DFT results

crystal, space group, case, method, remark, result
Al(CH3)Cl2 adsorbed on Al/Cu-terminated θ-CuAl2(101), -, -, r2SCAN+rVV10//rev-vdW-DF2, the same calculation in rev-vdW-DF2 missed its lab check, "E_ads (negative if bound) -1.63 eV; reaction energy to form it from solid aluminum and gaseous CH4, HCl and H2 -3.18 eV"
adsorbed CHCCC on Al/Ru-terminated RuAl(110), -, -, rev-vdW-DF2, -, sum of net atomic Bader charges over the adsorbate -1.86 e; adsorption-induced work function change at a coverage of one adsorbate per 1.01 nm² -0.04 eV; top harmonic vibrational frequency of the adsorbed species 2915 cm⁻¹
SiO2/Si0.75Ge0.25(001) stack with the Si0.75Ge0.25 coherently strained to silicon, -, O atom (bonded to 2 Si at 1.57 to 1.75 Å with an angle of 136°; 2.3 Å from the defect's centre; 3.1 Å into the amorphous SiO2 from the interface) at interstitial H (charge -1; 4.5 Å into the amorphous SiO2 from the interface) in a stack, HSE06 ΔSCF, atoms' shifts narrowly missed their lab check; one small model of the interface; the alloy is an ordered stand-in, oxygen 1s binding energy minus its average over the interior of the amorphous SiO2 lacking the defect -2.71 eV
grain-boundary diffusion of H in the bcc Mo Σ13 (431)[-111] symmetric tilt boundary, -, -, RPBE, the same calculation in r2SCAN missed its lab check, "relative energy of substitutional H, referenced to the most stable H state there 1.36 eV; interstitial H energy relative to the most stable H site there 0.00 eV"
"bare Si(100), with buckled dimers (p(2×2))", -, "C atom (bonded to H and 2 C, and to Si of the surface) of intact adsorbed Pt(MeCp)Me3, coverage 0.85 per nm²", r2SCAN on r2SCAN+rVV10 geometries, "partly dissociated, with a bond stretched by over 18%; at best metastable, as a reacted form is lower", Bader effective charge of carbon in the ground state -0.60 e; gain in QTAIM electron population of the adsorbate due to the core hole (exaggerates the charge transfer) 0.29
surface-fluorinated monoclinic HfO2(-111) (F areal density 18.3 nm⁻²), -, "one impact of a neutral 75 eV Ar atom, incident along the normal, aimed at a point 0.1 Å from the highest atom, which is F, on a line that passes 0.08 Å from F 1.8 Å above the top and 0.69 Å from Hf at the top, slab at 0 K, depths below the host's highest atom, negative above it", r2SCAN molecular dynamics, "one trajectory, not a mean", projectile kinetic energy Ek at time 56.8 fs 0.08 eV; projectile kinetic energy Ek at time 98.3 fs 0.14 eV; projectile kinetic energy Ek at time 139.5 fs 0.21 eV; projectile kinetic energy Ek at time 181.9 fs 0.23 eV
W(CO)6 on an otherwise clean Ti(0001) surface, -, "coverage 0.84 per nm², intact", rev-vdW-DF2, the same calculation in r2SCAN+rVV10 missed its lab check; the program warned about an electronic state, adsorption energy E_ads (negative = exothermic) -11.19 eV
C-on-Ga substitution near the SiO2/polar GaN interfaces, -, "3.7 Å into the GaN from interface 1, the Ga face, (0001), of GaN against SiO2", r²SCAN, one site in one model; shallow levels aren't counted, equilibrium charge state with EF = E_VBM of GaN 1 e; stable charge state at the CBM of GaN 0.00 e
Si on C's site near the interface of nitrided SiO2 on the polar faces of 4H-SiC, -, "0.7 Å into the 4H-SiC from interface 1, the Si face, (0001), of 4H-SiC against nitrided SiO2, at a site bonded to 4 Si", HSE, one site in one model; shallow levels aren't counted; includes a wider rearrangement of the stack, equilibrium charge state for EF = E_VBM of 4H-SiC 2 e; stable charge state for EF at the 4H-SiC conduction band minimum 0.00 e
a-Al2O3 (7.2 F/nm²), -, "O atom (bonded to C and Al, and to Al of the surface) of intact adsorbed AlMe2(OiPr), coverage 0.90 per nm²", PBEsol ΔSCF on r2SCAN+rVV10 geometries, "not checked against measurements; one small patch, and a learned potential made the glass; the surface is metastable, as it has a lower form; a bond of the surface opens", O 1s core-level shift (CLS) referenced to the O with bonded neighbors C and Al in the free Me2Al(OiPr) molecule 1.53 eV
amorphous indium zinc oxide with an atomic In:Zn ratio of 2:1, -, "O atom (neighbours Zn at 1.96 Å (which has 4 O), In at 2.10 Å (6 O), In at 2.22 Å (5 O); 2.36 Å from the defect) at an O vacancy with one H 4.4 Å away (charge -1; as H on metal; the missing O was bonded to 2 In and 2 Zn; the metals nearest to the vacant site are In at 1.8 Å, In at 2.0 Å, Zn at 2.2 Å, Zn at 3.2 Å and In at 3.5 Å)", HSE06 ΔSCF on r2SCAN geometries, "not checked against measurements; a learned potential made the glass; the structure isn't a minimum in HSE06; it may ionize in a larger cell; metals trap two of the electrons, and in HSE06 such forms are almost never as stable as charge +1; without the cell's charged background, about 0.2 eV higher per unit of positive charge", O 1s core-level shift (CLS) from the mean O binding energy in the pristine film -1.15 eV
α-cristobalite SiO2(101) with 4.9 single silanols per nm², -, "band of the O-H stretch of hydrogen-bonded OH bonded to Ge (the higher in wavenumber of 2 such; one mode per cell) at the reacting site after the step Ge-O-H* + Hf(NMe2)4 → Ge-O-Hf(NMe2)3* + HNMe2 (earlier: GeCl4 binds at O-H and loses Cl as HCl, then H2O replaces the grafted group's Cl with OH, releasing HCl (three times)), 1.6 nm² cell", r2SCAN+rVV10, such values missed their lab check in r2SCAN+rVV10; the product may have lower forms; rough for a hydrogen-bonded group, Morse-corrected vibrational frequency 3167 cm⁻¹
bare (110) surface of RuO2, -, "ordered monolayer of the thiol C6H6S (R-SH → RS* + H*, R = phenyl, H* on a surface anion), 3.4 molecules per nm², 2 per cell", r2SCAN+rVV10 on rev-vdW-DF2 geometries, "this kind of calculation missed its lab check; r2SCAN+rVV10's magnetism here may be an artefact; such changes were mostly too negative; without spin, though the layer may be magnetic", work function change upon coating -1.22 eV
C substituting for Si at the metastable form of the coincidence interface of Si-terminated NiSi2(111) with N-terminated TiN(111), -, "one solute atom per 0.88 nm², matched at 7:12 surface cells, rotated by 10.9°, TiN strained by -2.8% and -2.8%", RPBE, "not checked against measurements; an idealized interface, with no sites tried inside the TiN; the clean interface may be only metastable; the solute relaxes over 1 Å off that site", "segregation energy from its most stable form, off the lattice sites beside an empty Si site, in bulk NiSi2 (negative if bound) (most stable site) -2.07 eV"
third intermediate in the aqueous cleavage of the Si-N bond of Si(SiH3)2(NH2)-NHSiH3 (a cluster model of silicon-rich nitride) by water (helped by H3PO4), -, "3 further explicit waters, etchant at 1 mol/L, associative path; at this point: adduct", B3LYP-D4/C-PCM, -, Si-N bond distance (bond to the leaving group) 2.044 angstrom
a free-standing (0001) film of 6 cation layers cut from hexagonal (P-3m1) La2O3, -, "indexed on a 3.9 × 3.9 × 6.1 Å cell, 2×2 cell, bare, doped with 1 Hf for La and 1 N for O per 53 Å² cell, dopants in the middle layers", LDA on r2SCAN+rVV10 geometries, not checked against measurements, solution energy (taking up monoclinic HfO2 and NH3 and giving off hexagonal La2O3 and H2O) 3.777 eV per Hf; size of the change in the vacuum-level discontinuity caused by doping 0.31 eV
cubic ceria, -, "Bi incorporated on the Ce sublattice, μi = μi(pure element) for every species", HSE, a hybrid suits this metal reservoir poorly; not checked against measurements, formation energy (EF = Eg/2) 8.93 eV; ground-state defect charge for EF − EV = Eg/2 -1 e; energy of formation for net charge +1 with the electron chemical potential at the VBM 8.07 eV; energy of formation for net charge -1 with the electron chemical potential at the VBM 10.74 eV
adsorbed CO2 on Si/Ti-terminated Ti5Si3(0001), -, -, r2SCAN+rVV10//rev-vdW-DF2, "the same calculation in rev-vdW-DF2 missed its lab check; run without spin, with rev-vdW-DF2's change with spin added; the program warned about an electronic state", "E_ads (negative if bound) -2.46 eV; formation energy relative to H2O(g), CH4(g) and H2(g) -0.13 eV"
Ru(10-10) + 1.1 N/nm² (adsorbed on the bare surface), -, 0.92 nm² cell, r2SCAN+rVV10, from a provisional projection; r2SCAN+rVV10's magnetism here may be an artefact, "ICOHP_avg,before of retained Ru–Ru back bonds for surface Ru that ends up bonded to 1 added N -1.61 eV; back-bond strength as mean ICOHP after modification, intact Ru–Ru bonds of surface Ru bonded to 1 added N -1.39 eV"
Co(0001) + 19.0 Cl/nm² (adsorbed on the bare surface), -, 0.63 nm² cell, r2SCAN+rVV10, "a lower structure may exist; a rebuilt layer, which a real surface needn't reach", "mean Bader charge of lifted surface Co bonded to 4 Cl from the added atoms, before modification -0.02 e; mean q_Bader(Co) after modification, lifted surface Co bonded to 4 added Cl atoms 1.16 e; average length of the intact Co–Co back bonds before surface modification, for a lifted surface Co that binds 4 added Cl 2.463 angstrom; post-modification mean bond distance of intact back bonds to Co for lifted surface Co coordinated by 4 added Cl 2.982 angstrom"
copper (Cu), Fm-3m, "palladium impurity atom on the (100) facet, unreconstructed, with the step along [011], on the vicinal (9 -1 1) surface with terraces 11.4 Å wide, one Pd per 7.6 Å of step, with Pd in place of a top-layer Cu atom at the step's foot", GGA-PBEsol, converged only to about 0.04 eV, WF shift vs. the pristine surface 0.06 eV
amorphous-phase MgSiO3, -, "reaction Si-O + H2 → Si-H + H-O of one molecule with one Si-O bond, at one 1.73 Å bond picked as typical, with the attacked Si bonded to 4 O, and the leaving O to 2 Si and 1 Mg at angles of 94° and 158° to the bond", r2SCAN+rVV10, a learned potential made the glass; a higher saddle may lie on the way, calculated zone-centre energy gap of the cell at the reaction's saddle point 4.33 eV
intermediate minimum along the reaction coordinate for Zn–Se scission by HBr in the water-solvated ZnSe model cluster Zn(OH)(H2O)2-SeH, -, "3 further explicit waters, etchant at 1 mol/L, its parts already together, a path on which the metal first binds the new group; at this point: with the bond whole and a new group other than water on the metal", B3LYP-D4/C-PCM, -, Zn-Se bond distance (bond to the leaving group) 2.420 angstrom; new Zn–Br bond length 2.431 angstrom; bond angle between the newly attached and departing groups 126 °
single Sn adatom at a close-packed step of W(110), -, -, transition-state theory on PBEsol with r2SCAN+rVV10's prefactor, the same calculation in r2SCAN+rVV10 missed its lab check on barriers, terrace hopping rate per path at 25 °C 31000 s⁻¹; terrace hopping rate per path at 100 °C 1.2e+06 s⁻¹; terrace hopping rate per path at 250 °C 7.3e+07 s⁻¹; terrace hopping rate per path at 400 °C 7.3e+08 s⁻¹